Computed values

Within G0W0@r2SCAN (with r2SCAN's spin-orbit coupling added), AuAlSe<sub>2</sub> [R-3m] is found to have a theoretical least direct gap by G0W0 with spin-orbit coupling of 2.74 eV and a theoretical excess of the least direct gap over the band gap by G0W0 with spin-orbit coupling of 0.53 eV.